{"formula": "Al6 Ti1 Zn1", "sg": "P4/mmm, No. 123", "xc": "r²SCAN", "volume [A^3/atom]": 15.7}
{"formula": "Cd1 Cu2 Ga2 Hg3 Mg2 Te10", "sg": "C2, No. 5", "xc": "r²SCAN+rVV10", "volume [A^3/atom]": 31.1}
{"formula": "C1 Y1", "sg": "C2/m, No. 12", "xc": "vdW-DF3-opt2", "volume [A^3/atom]": 19.2}
{"formula": "F11 Ga3 N2 O2", "sg": "C2/c, No. 15", "xc": "r²SCANh", "volume [A^3/atom]": 12.2}